Calculated properties

HSEsol predicts that the (100) surface of LiCuBr₂ [Pmn2₁] (6.0 Å film) has an ionisation energy of 6.48 eV.
PBE+D3(BJ) gives a two-dimensional crystal of HfSSe [P3m1] (4 layers) (remark: doubtful) an ionisation energy of 5.65 eV.
revTPSS gives the (100) surface of sodium bismuth sulfide [Fdd2] (8.1 Å film) an ionisation energy of 4.89 eV.
PBEsol gives the (010) surface of GeSi₅ [Imm2] (11.6 Å film, hydrogen-capped) an ionisation energy of 4.55 eV.
optB86b-vdW predicts that a two-dimensional crystal of thallium(I) oxide [R3̄m] (4 layers) has an ionisation energy of 4.79 eV.
In the lab, SiO2 (amorphous) shows an ionisation energy of 9.4 eV. PBEsol gives the (100) surface of stishovite (SiO2) [P42/mnm] (4.2 Å film) an ionisation energy of 8.89 eV.
LDA predicts that the (0001) surface of aluminum sulfide [R3̄c] (10.9 Å film) has an ionisation energy of 7.15 eV.
r2SCAN predicts that a two-dimensional crystal of BiSbS₃ [Cm] (2 layers) (remark: doubtful) has an ionisation energy of 6.41 eV.
PBE gives the (100) surface of Ag3PS4 [Pmn21] (11.3 Å film) an ionisation energy of 5.62 eV.
PBE+D3(BJ) predicts that a sheet of Sb4S3Se3 [Pmn21] (1 layer) (remark: doubtful) has an ionisation energy of 5.40 eV.
HSE06 gives the (112̄0) surface of ScAlSb₂ [R3m] (6.7 Å film) (remark: doubtful: the cell's symmetry or starting geometry may have kept it from a lower structure) an ionisation energy of 5.09 eV.
PBEsol gives the (110) surface of gamma-CuBr [F-43m] (11.9 Å film) an ionisation energy of 5.28 eV.
HSE06 gives the (010) surface of TaVO5 [P21/m] (9.3 Å film) an ionisation energy of 7.39 eV.
PBEsol predicts that a Mn-for-Fe substitution (Mn_Fe) in a sheet of H₂FeO₂ (1 in 7) (remark: doubtful: the cells may differ in a second way, such as a distortion that only some of them made, so their differences needn't come from the stated change) has an ionisation energy of 1.65 eV.
PBE predicts that the (112̄0) surface of alumina [R3̄] (4.8 Å film) has an ionisation energy of 6.97 eV.
r2SCAN+D4 predicts that the (110) surface of B1 rubidium bromide (12.4 Å film) has an ionisation energy of 5.67 eV.